[DFT-r2SCAN] La3AgIn3Ge2 (P-62m): L* value = 79, color coordinate a* = 2, color parameter b* = 0.00, chroma in the CIE L*a*b* colour space = 2
[DFT-r2SCAN] Ga2 Ge2 Mg1 (#164): unscreened Drude plasma frequency ħω_p = 3.85 eV, minimum unscreened plasma energy over polarizations = 3.12 eV, lowest plasmon energy = 14.78 eV, solar absorptance of an opaque sample = 46 %, visible light transmittance of a 10 nm film = 11 %, width of the photon-energy range with hyperbolic dispersion = 0.00 eV
[DFT-r2SCAN] Ga2 Ir1 Ti3 (#15): mean ε2 over 800–2500 nm (interband only, no Drude term) = 40
[DFT-r2SCAN] La2CuAu2 (C2/m): plasma frequency = 3.31 eV, square root of the mean-square Fermi velocity = 3.66 ×10⁵ m/s, bulk resistivity × electron mean free path = 18.2 ×10⁻¹⁶ Ω m², smallest intraband plasma frequency = 2.87 eV, maximum plasma frequency = 3.84 eV, product of resistivity and electron mean free path along the most favourable axis = 14.1 ×10⁻¹⁶ Ω m²
[DFT-r2SCAN] Ca5 Cu2 Sn5 (#71): E_form = -0.55 eV atom⁻¹
[r2SCAN+rVV10 shifted to the HSE06 gap] C12H9ClMnN8 (P-1): refractive index in the long-wavelength limit = 1.92, optical dielectric constant = 3.70, refractive index n (λ = 589 nm) = 2.03, long-wavelength refractive-index anisotropy = 0.456, birefringence at 589 nm = 0.594, direct absorption onset at α = 1 μm⁻¹ = 2.07 eV
[r2SCAN with spin–orbit coupling] Cl12 Lu1 Rb4 Sb1 (#123): spin splitting ΔEVB = 0.00 meV, linear spin-splitting coefficient for holes = 0.00 eV Å, conduction-electron spin splitting = 0.00 meV, spin-splitting parameter α of the conduction band = 0.00 eV Å
[DFT-r2SCAN] Cu2 Sb3 U3 (#194): antimony 5s band centre (filled states only, Fermi level at zero) = -9.81 eV, per-atom electron population of the occupied Sb(5p) states = 3.6, antimony 5p band centre (filled states only, Fermi level at zero) = -2.99 eV